Task: estimate the one-shot HSE06 on r2SCAN+rVV10 orbitals and geometries result for an unsupported (101) nanosheet comprising 6 cationic layers of t-Hf₀.₅Zr₀.₅O₂ (P42/nmc) (indexed on a 3.6 × 3.6 × 5.2 Å cell, Hf and Zr in alternate planes, bare, doped with 1 Zn for Hf and 1 O vacancy per 45 Å² cell, dopants in the second cation layer) (remark: not checked against measurements; the doped film is only metastable).
Answer: solution energy (taking up wurtzite ZnO and giving off monoclinic HfO2) 0.290 eV per Zn